Computed values

We ran DFT (r2SCAN) on La2RuRh3P4 [P-4m2] and found that its C_abs/V of a small sphere in water (400–700 nm) is 15 μm²/μm³ and its C_abs/V of a small sphere in water (700–1350 nm) is 6.2 μm²/μm³.
We ran DFT (r2SCAN) on CoMn2 [Cmcm] and found that its ΔHf is -0.16 eV atom⁻¹.
When CrSO4F [C2/c] is calculated with hybrid DFT (HSE06), the largest sphere-integrated Cr moment magnitude is 2.42 μB.
When InAgFr2Cl6 [Fm-3m] is calculated with r2SCAN+SOC, the r²SCAN bandgap including SOC is 1.56 eV.
When NiCoLaP2 [I-4m2] is calculated with DFT (r2SCAN), the minimum Co–P interatomic distance is 2.24 Å, the minimum Ni–P interatomic distance is 2.24 Å and the minimum La–P interatomic distance is 3.14 Å.
When VMg2N3 [Cmc2_1] is calculated with r2SCAN shifted to the HSE06 gap, the refractive index along the a axis at 589 nm is 2.60, the refractive index for 589 nm light polarised parallel to the b-axis is 2.47 and the index of refraction along c at a wavelength of 589 nm is 2.49.
When CuRhCoV [F-43m] is calculated with DFT (r2SCAN), the ħω_p is 3.18 eV, the r.m.s. Fermi speed is 3.38 ×10⁵ m/s and the figure of merit ρ0λ is 17.5 ×10⁻¹⁶ Ω m².
We ran DFT (r2SCAN) on Al9Mg2La [R-3m] and found that its ΔHf is -0.14 eV atom⁻¹.